compound; space group; theory; transverse speed of sound in a polycrystal [km/s]; elastic Debye temperature [K]
ordered Mg0.5Cd0.25Zn0.25S; No. 8; HSE06 hybrid DFT; 2.616; 309.0